First-principles data

At the LAK on r2SCAN geometries level, a Zn atom (bonded to 3 O; 3.82 Å from the defect) at an O vacancy (charge +2; the missing O was bonded to 3 In and 1 Ga; nearest metals In at 2.0 Å, Ga at 2.2 Å, In at 2.4 Å, In at 2.8 Å and Zn at 3.5 Å) in amorphous InGaZnO₄ with a low mass density of 4.75 g cm⁻³ (remark: such values missed their lab check; a learned potential made the glass) shows a quadrupole coupling C_Q of ⁶⁷Zn of -45.5 MHz.